formula & symmetry & functional & splitting of the top two valence bands [eV] \\
\hline
LiMoS2 & P-1, no. 2 & r2SCAN & 0.11 \\